Within DFT (r2SCAN), tetragonal Zr₅BN₄ (space group I4/m) is found to have a volume per atom of 12.5 Å3/atom.